Calculated properties

Within r2SCAN+rVV10, TiRu (111) on a hexagonal CdS (0001)B substrate, coincidence cell 4 is found to have a shortest distance across of 2.34 Å and an interface dipole of -1.27 eV.
the a-Al₀.₇Dy₀.₃O₁.₅/GaN insulator-semiconductor interface was studied in dielectric-dependent PBE0 (remark: a learned potential made the glass; 4f levels left out), where its computed insulator gap equals 6.57 eV.
Within r2SCAN+rVV10 with HSE06 band edges, the CaF₂ (111)/KBr (100) interface is found to have a valence offset (film less substrate) of -2.75 eV and a conduction offset (film less substrate) of 1.22 eV.
rubidium fluorosulfite (RbSO₂F) in P2₁/m, no. 11 was studied in an optimally tuned hybrid (PBE-based), where its tuned share of exact exchange at short range equals 38.4 % and its spread of the Wannier function that it's tuned on equals 1.99 Å².